Computed values

Crystal, Symmetry, Case, Method, Result
Al3Ir, P63/mmc, "free-standing [2-1-10] nanowire (d = 1.35 nm), 40 atoms per unit cell, composition Al30Ir10", DFT-r2SCAN, N_broken/N_bulk for bonds no longer than 3.06 Å in the ideal cut 19 %; fraction of undercoordinated atoms in the ideal bulk-cut structure 55 %
NW2, I41/amd, "free-standing [100] nanowire (d = 0.57 nm), 9 atoms per unit cell, composition W6N3", DFT-r2SCAN, N_broken/N_bulk for bonds no longer than 2.53 Å in the ideal cut 28 %; fraction of undercoordinated atoms in the ideal bulk-cut structure 78 %
Si2Ti, Fddd, "free-standing [001] nanowire (d = 1.28 nm), a < b < c setting, 78 atoms per wire unit cell, composition Ti26Si52", DFT-r2SCAN, N_broken/N_bulk for bonds no longer than 3.06 Å in the ideal cut 21 %; fraction of undercoordinated atoms in the ideal bulk-cut structure 64 %